Computed values

r²SCAN+SOC predicts that BeZn2HgTe4 [P-42m, No. 111] has an E_form of -0.4 eV per atom.
DFT-PBEsol predicts that CaScPt2Al [I-4m2, No. 119] has an E_form of -1.0 eV per atom.
hybrid DFT (HSE06) predicts that GeSi5 [I-4m2] (remark: doubtful: it includes the strain energy of another functional's geometry) has an E_form of 0.0 eV per atom.
hybrid DFT (HSE06) predicts that SrSb2HfO6 [R3, No. 146] has an E_form of -2.3 eV per atom.
hybrid DFT (HSE06) gives Cu2AlGaCl8 [C2, No. 5] an E_form of -1.2 eV per atom.
AM05 predicts that Ca2AuCu [Fm-3m, No. 225] has an E_form of -0.3 eV per atom.
r²SCAN+rVV10 gives HfTiSi [P4/nmm] an E_form of -0.8 eV per atom.
hybrid DFT (HSE06) predicts that Ti2Cr2CN [Imma, No. 74] has an E_form of -0.6 eV per atom.
hybrid DFT (HSE06) gives Zr2TiTe6 [C2/m] (remark: doubtful: it includes the strain energy of another functional's geometry) an E_form of -1.0 eV per atom.
hybrid DFT (HSE06) predicts that Ta2Sn [I4/mmm, No. 139] has an E_form of -0.1 eV per atom.
SCAN+rVV10 gives Rb2MgCl2Br2 [I4/mmm] an E_form of -2.2 eV per atom.
DFT-PBEsol gives Hf5Cd [P4/mmm] an E_form of 0.0 eV per atom.
SOGGA predicts that CaRuCu2 [R3m, No. 160] has an E_form of 0.3 eV per atom.
PET-OMAD-S (machine-learned potential) gives Sc2InAl2N5 [C2/m, No. 12] an E_form of -1.2 eV per atom.
PET-MAD-S 1.6 (machine-learned potential) predicts that Au2AgCu [P4/mmm] has an E_form of -0.1 eV per atom.
DFT (LDA) predicts that AuMgCuZn [F-43m, No. 216] has an E_form of -0.2 eV per atom.
DFT (LDA) predicts that ordered CdSe0.25Te0.75 [Pm, No. 6] (remark: doubtful: it includes the strain energy of another functional's geometry) has an E_form of -0.4 eV per atom.
DFT-PBEsol predicts that ordered InP0.25Sb0.75 [P-4m2, No. 115] has an E_form of -0.1 eV per atom.
DFT (LDA) gives Mg2AsH [R-3m] an E_form of -0.3 eV per atom.
DFT (r2SCAN) gives Y2Rh [Fm-3m, No. 225] (remark: doubtful: this method may have relaxed the cell to another structure than the given one) an E_form of -0.6 eV per atom.
DFT-PBEsol gives TiPdZn2 [F-43m, No. 216] an E_form of -0.4 eV per atom.
DFT (r2SCAN) gives Pt2IrSi3 [P4/mmm, No. 123] an E_form of -0.2 eV per atom.
rev-vdW-DF2 predicts that Al2TeS4 [C2/m, No. 12] has an E_form of -0.9 eV per atom.
r²SCAN+rVV10 predicts that TiZr2Zn3 [P4/mmm] has an E_form of -0.3 eV per atom.
DFT (r2SCAN) predicts that EuBi2O4I [P4/mmm] has an E_form of -2.0 eV per atom.
DFT (r2SCAN) predicts that NbW3Ru2C3 [P3m1, No. 156] has an E_form of 0.1 eV per atom.
DFT (r2SCAN) predicts that CuHg2InSe4 [Cm, No. 8] has an E_form of -0.4 eV per atom.
optB86b-vdW gives TaMoPt4 [Pmmm] (remark: doubtful: it includes the strain energy of another functional's geometry) an E_form of -0.6 eV per atom.
TM gives MoB4 [P63/mmc, No. 194] an E_form of -0.3 eV per atom.
hybrid DFT (HSE06) predicts that Si3Te4 [R-3m] (remark: doubtful: it includes the strain energy of another functional's geometry) has an E_form of 0.1 eV per atom.
hybrid DFT (HSE06) predicts that Sr4Ga6O12Te [I-43m] has an E_form of -2.3 eV per atom.
MS2 predicts that K2CsI2Br [Immm, No. 71] (remark: doubtful: it includes the strain energy of another functional's geometry) has an E_form of -1.8 eV per atom.